We ran PBEsol on Zn3PdCu4 (space group Im-3m) (remark: doubtful: the cell and its end members may not have kept one structure) and found that its mixing energy relative to PdCu and ZnCu in the Pm-3m structure is -37.67 meV per atom.